## Zn4Se3Te (space group #38), neutral Se vacancy (site 2 of 2), 32-atom host supercell, chemical potentials taken from the elemental phases
DFT (r2SCAN) results
formation enthalpy: 3.8 eV

## Ga4Se3S (space group #12), neutral Se antisite on the Ga site (site 4 of 4), 32-atom host supercell, chemical potentials taken from the elemental phases
r²SCAN+rVV10 results
formation enthalpy: 2.7 eV

## In2PSb (space group #1), neutral In vacancy (site 2 of 4), 32-atom host supercell, chemical potentials taken from the elemental phases
hybrid DFT (HSE06) results
remark: doubtful: it includes the strain energy of another functional's geometry
formation enthalpy: 3.3 eV

## Ti4Ir7Ge6 (space group #229), neutral Ge antisite on the Ir site (6-fold site), 34-atom host supercell, chemical potentials taken from the elemental phases
PET-OMat-S (machine-learned potential) results
formation enthalpy: 3.9 eV

## Ga6Ge5 (space group #167), neutral interstitial Ga, supercell of 44 atoms, under gallium-rich conditions
DFT (r2SCAN) results
formation enthalpy: 2.1 eV

## BaSr3Pd (space group Pm-3m), neutral O interstitial, 35-atom cell, from the pure elements
MACE-MPA-0 (machine-learned potential) results
formation enthalpy: -4.9 eV

## Ga4NAs3 (space group #38), neutral As vacancy (site 2 of 2), 32-atom host supercell, chemical potentials taken from the elemental phases
DFT (PBEsol) results
formation enthalpy: 1.3 eV

## Ti4P3 (space group I-43d), neutral Ti vacancy, 28-atom cell, P-rich
DFT (LDA) results
remark: doubtful: it includes the strain energy of another functional's geometry
formation enthalpy: 0.3 eV

## InAl2NP2 (space group #44), neutral Al vacancy, 30-atom host supercell, chemical potentials taken from the elemental phases
DFT (r2SCAN) results
formation enthalpy: 6.2 eV

## CaRh6As4 (space group #187), neutral H at an interstitial site, 33-atom host supercell, chemical potentials taken from the elemental phases
DFT (PBEsol) results
formation enthalpy: 0.5 eV

## Pt9ZnIn2 (space group #123), neutral In antisite on the Pt site (site 3 of 4), 24-atom host supercell, chemical potentials taken from the elemental phases
OFR2 results
remark: doubtful: it includes the strain energy of another functional's geometry
formation enthalpy: -0.1 eV

## NaPSe3 (space group #2), neutral Na vacancy, 30-atom host supercell, chemical potentials taken from the elemental phases
PET-OMAD-S (machine-learned potential) results
formation enthalpy: 2.5 eV